First-principles data

PdTeSe in P3m1 (-1.5% biaxial strain in the (0001) plane) was studied in rSCAN, where its density of electronic states g(E) within roughly 0.2 eV on either side of the Fermi level equals 0.447 states/eV per atom. Within DFT (PBEsol), Mn₂PBr in R3m (remark: not the ground state) is found to have a density of electronic states g(E) within roughly 0.2 eV on either side of the Fermi level of 0.744 states/eV per atom, a mean Fermi velocity ⟨vF⟩ of 2.057 10⁵ m/s, a degree of spin polarisation around EF of -62.39 % and a largest single-site spin moment (m_max) of 4.604 μB.